compound & space group & system & method & mean in-plane true stress (at 14% biaxial strain) [GPa] & mean in-plane true stress (at 16% biaxial strain) [GPa] & mean in-plane true stress (at 18% biaxial strain) [GPa] & mean in-plane true stress (at 20% biaxial strain) [GPa] & mean in-plane true stress (at 22% biaxial strain) [GPa] & mean in-plane true stress (at 24% biaxial strain) [GPa] \\
\hline
SiO2 & P3121 & α-quartz form, balanced biaxial tensile strain parallel to (0001), with Poisson relaxation along the normal & r²SCAN & 16.2 & 18.9 & 21.8 & 24.6 & 27.5 & 30.8 \\